Simulation summary

## 3C-SiC, B(C)–H(i) center, in its lowest form at each charge
HSE06 results
remark: not checked against measurements
lowest principal elastic dipole moment at charge 0 (positive sign: defect expands the lattice): 6.2 eV
P_2 (q = 0), elastic dipole tensor eigenvalue with P_1 ≤ P_2 ≤ P_3 (positive for expansion): 9.3 eV
largest principal value of the elastic dipole tensor in charge state 0 (positive for lattice expansion): 11.7 eV